Computed values

Q: What does r2SCAN meta-GGA give for a vacancy on N's site in wurtzite InN (P63mc) (charge +3) (remark: a lower structure may have been missed; this charge state may not be the stable one)?
A: The distance from the vacancy site to its 3 nearest In neighbors is 2.55 Å and the vacancy–In distance (4th nearest In atom) is 2.66 Å.

Task: estimate the ωB97X-D3(BJ) result for gaseous Si(allyl)Cl3⁺ (doublet, cation of: (allyl)trichlorosilane).
Answer: zero-point vibrational energy 2.070 eV

Task: estimate the r2SCAN+rVV10 result for the silicon (111) surface, fully hydrogen-terminated with one H per top Si atom, after adsorbing 5.2 HCl per nm² (1.15 nm² surface cell) (remark: a rebuilt layer, which a real surface needn't reach; from a provisional projection).
Answer: mean ICOHP for Cl-Si pairs where the added Cl binds to 1 Si -7.15 eV and mean Cl-Si bond order (ICOBI) for added Cl bonded to 1 Si 0.89

Task: estimate the scalar-relativistic r2SCAN result for the isolated neutral Si–Sr diatomic system (lowest-lying state found, rV(r)/(Z_1Z_2) in atomic units) (remark: not checked against measurements).
Answer: screening function Φ(R = 0.5 Å) 0.0712, screening function Φ(R = 0.6 Å) 0.0481, screening function Φ(R = 0.7 Å) 0.0341, screening function Φ(R = 0.8 Å) 0.0254, screening function Φ(R = 0.9 Å) 0.0195 and screening function Φ(R = 1 Å) 0.0150

Q: What does RPBE//rev-vdW-DF2 give for the reaction CH3CH2I* → CH2CH2I* + H* on Ru(0001) precovered with 5.9 CH3 per nm² (1.02 nm² cell) (remark: not checked against measurements; an adsorbed state may be short-lived)?
A: The ΔE_r (each adsorbed species calculated separately) is 0.83 eV.

Task: estimate the B2GP-PLYP-D3(BJ)//ωB97X-D3(BJ) result for gaseous OsCl⁻ (quintet, anion of: osmium monochloride) (remark: the triplet is spin-contaminated, so the true gap may differ much).
Answer: E_el(S = 1) − E_el(S = 2) 0.72 eV

Q: What does DD-PBE0 on HSE06 geometries give for Sn on In's site next to a vacancy of Ga in InGaZnO4 (P2/m) (Ga and Zn ordered in rows, charge -1, spin 1/2, on the In site with 6 O at a mean 2.19 Å, about C1 symmetry, nucleus: O with 2 Ga at 1.91 Å and 1 Zn at 1.99 Å, 2.59 Å from the atom with the most spin)?
A: The isotropic hyperfine parameter a for ¹⁷O is -7.25 MHz, the ¹⁷O axial hyperfine parameter b with A∥ = a + 2b is -7.17 MHz, the C_Q(¹⁷O) is 4.80 MHz and the spin-up minus spin-down electron count in the atom's Voronoi cell is 0.036 electrons.

Task: estimate the B2GP-PLYP-D3(BJ)//ωB97X-D3(BJ) result for the gas-phase dissociative ionization e⁻ + P(vinyl)3 → P(vinyl)2⁺ + C2H3 + 2 e⁻ (remark: not checked against measurements).
Answer: thermodynamic threshold (T = 0 K) 10.46 eV

Q: What does unimolecular rate theory on r2SCAN-D4//PBE0-D3(BJ) give for gaseous Co(Me-amd)2 (10 Pa in 100 Pa of N2, Me-amd: N,N'-dimethylacetamidinate) (remark: the same calculation in ωB97M-V missed its lab check on main-group rates; a ground state's spin is unsure)?
A: The log10 of the upper-bound overall first-order rate of one-step unimolecular decomposition in s⁻¹ at 100 °C is -16.0, the log10 of the upper-bound overall first-order rate of one-step unimolecular decomposition in s⁻¹ at 200 °C is -8.9, the log10 of the upper-bound overall first-order rate of one-step unimolecular decomposition in s⁻¹ at 300 °C is -4.2, the log10 of the upper-bound overall first-order rate of one-step unimolecular decomposition in s⁻¹ at 400 °C is -0.7 and the T(k_tot,upper = 0.01 s⁻¹) for one-step unimolecular decomposition is 360 °C.

Task: estimate the r2SCAN meta-GGA result for Ce-alloyed polar Pca2₁ ZrO2 with Ce on 6.25% of cation sites ((111) film with ε_xx = ε_yy = -2% in the film plane, one Zr30Ce2O64 SQS supercell, homogeneous reversal via space group Pbcm, O atoms traversing the cation planes) (remark: the same calculation in r2SCAN+rVV10 missed its lab check; real films switch at far lower fields).
Answer: intrinsic coercive field for forward switching, from the steepest slope of the energy path 13.7 MV/cm and intrinsic coercive field from the maximum slope of the switching path, backward 13.1 MV/cm

Q: What does HISS give for the carbon interstitial (C_i) in the vicinity of the SiO2–4H-SiC(11-20) interface (0.9 Å into the amorphous SiO2 from interface 1, bonded to 1 C + 2 Si at charge +2, bonded to 1 C + 2 Si at charge -2, Fermi level at the VBM of 4H-SiC, against graphite) (remark: one site in one model; includes a wider rearrangement of the stack; not checked against measurements)?
A: The E_f (q = 0) is 4.40 eV.

Task: estimate the r2SCAN meta-GGA result for an O atom (bonded to 1 In, 1 Ga and 1 Zn; 2.68 Å from the defect) at interstitial H (charge -1; as H on metal; nearest metals In at 1.8 Å, In at 2.0 Å, In at 3.0 Å, Ga at 3.0 Å and Zn at 3.2 Å) in In-Ga-Zn oxide (amorphous, 2:1:2 metal atomic ratio) (remark: such values missed their lab check; a learned potential made the glass; usually not the lowest form at this charge).
Answer: nuclear quadrupole coupling constant C_Q of ¹⁷O -5.52 MHz and quadrupolar asymmetry 0.76